Simulation summary

orthorhombic Zr-Fe-Al compound ZrFe2Al [Immm] was studied in r2SCAN meta-GGA (remark: doubtful), where its compression modulus equals 114 GPa.
monoclinic ordered CdTe0.5S0.25Se0.25 [Cm] was studied in DFT (PBEsol), where its conduction-band effective mass equals 0.06 m_0.